Calculated properties

1. AsCuH2O4 (Pna21): PET-OMAD-S (machine-learned potential) V/N 12.1 Å^3/atom
2. zincblende indium phosphide: r²SCAN calculated Eg^dir 1.039 eV [experiment: band gap = 1.34 eV (zincblende, 300 K, direct)]
3. strontium gallium aluminum germanide Sr2GaAl2Ge (Pmm2): PET-OMat-S (machine-learned potential) VRH shear modulus G 35.50 GPa, modulus of elasticity (Hill average) 83.99 GPa
4. hcp tantalum: MS2 (remark: doubtful: it includes the strain energy of another functional's geometry) structural energy difference relative to the P42/mnm form 291.0 meV per atom